Simulation summary

The (100) surface plane of tetragonal La6AgGa in I4/mmm (10.6 Å thick) was studied in GGA-PBEsol, where its E_vac − EF equals 2.96 eV.